DFT results

formula & space group & method & calculated band gap [eV] \\
\hline
C$_{8}$H$_{6}$ClN$_{3}$O$_{2}$S$_{4}$ & P$\bar{1}$ & HSE & 2.13 \\
SnCeOS$_{2}$ & P4/nmm & r²SCAN & 0.00 \\
CuFe$_{2}$As$_{2}$O$_{10}$H$_{2}$ & P$\bar{1}$ & HSE & 3.90 \\
HgBeTe2 & I-42d & GW (G0W0 from r²SCAN) & 2.08 \\